Calculated properties

Q: What does DFT (PBE) give for an atomically thin sheet of Pt₂Te₆V?
A: The work function is 4.78 eV.

Q: What does PET-OMat-S+D3(BJ) (machine-learned potential) give for tetragonal B₂Be₃O₆ in P4₂/mnm, no. 136 (-1% uniaxial strain along [100])?
A: The atomic volume is 6.9 Å³/atom.

Q: What does DFT (r2SCAN) give for monoclinic Ni₃PtSi₄ in Pm, no. 6 (+3.38% shear strain between [100] and [010])?
A: The density of states N(E) averaged over approximately E_F ± 0.2 eV is 0.286 states/eV per atom.

Task: estimate the DFT (PBEsol) result for monoclinic AuB₈Fe in C2/m, no. 12 (remark: doubtful).
Answer: average nearest-neighbor distance at the 12-coordinate Au site 2.457 angstrom

Q: What does SevenNet-l3i5 (machine-learned potential) give for tetragonal AuCoFe₂ in P4/mmm, no. 123 (-3% biaxial strain in the (110) plane) (remark: doubtful: it relaxed to a cell whose proportions differ from the given one's by over 8%)?
A: The atomic volume is 13.1 Å³/atom.

Measurements on InPO4 (orthorhombic, Cmcm) find a band gap of 4.5 eV.
Task: estimate the DFT (r2SCAN) result for orthorhombic indium orthophosphate in Pnma, no. 62.
Answer: calculated energy band gap 3.73 eV

Task: estimate the DFT (r2SCAN) result for orthorhombic GeSiTaTi in Pmmm, no. 47 (-1% biaxial strain in the (001) plane).
Answer: atomic volume 15.6 Å³/atom

Task: estimate the DFT (PBEsol) result for rhombohedral ordered Si₁.₅Ge₁.₅N₄ in R3, no. 146 (+3% uniaxial strain along [0001]).
Answer: strain energy 11.27 meV per atom and uniaxial stress σ (positive in tension) 11.75 GPa